Simulation summary

compound; system; theory; remark; initial-state C 1s core-level binding energy shift relative to the pristine crystal for an atom 1.5 Å from the defect center [eV]; initial-state C 1s core-level binding energy shift relative to the pristine crystal for an atom 2.2 Å from the defect center [eV]; initial-state C 1s core-level shift (CLS) in binding energy vs. pristine bulk, mean over 2 atoms 2.3 Å from the defect centre [eV]; initial-state C 1s core-level binding energy shift relative to the pristine crystal for an atom 3.0 Å from the defect center [eV]
4H-SiC; H_i–V_Si complex, 4H polytype, charge -3, on the Si site with 4 C at 1.88 to 1.89 Å; r2SCAN meta-GGA; such values missed their lab check; -1.56; -2.68; -2.82; -1.23